First-principles data

Formula & Space group & Case & Theory & Result \\
\hline
orthorhombic MnFe3Co2Ni2 & Amm2 & under an applied pressure of 15 GPa & SOGGA11 & total magnetic moment per atom 0.95 Bohr magnetons per atom \\
rhombohedral HgZn6Te7 & R3m & - & MACE-MPA-0 (machine-learned potential) & arithmetic mean of the Voigt and Reuss shear moduli 18.99 GPa; Hill-averaged Young's modulus 49.76 GPa; elastic stiffness constant C11 73.65 GPa; elastic stiffness constant C12 31.10 GPa; elastic stiffness constant C13 25.68 GPa; elastic stiffness constant C33 81.37 GPa \\